Computed values

Calculations on IrPt2Te6 [C2/m, No. 12] with DFT-PBE yield a theoretical band gap of 0.00 eV.

Calculations on MnPtCoPd [P4mm] (on the lattice of MnFeCoPd) with DFT-r2SCAN yield a theoretical band gap of 0.00 eV.

Calculations on In3N4Y [Pmmm, No. 47] with RPBE yield a theoretical band gap of 0.00 eV.

With PW91, we obtain for cubic BaFeO3 [Pm-3m, No. 221] a theoretical band gap of 0.00 eV.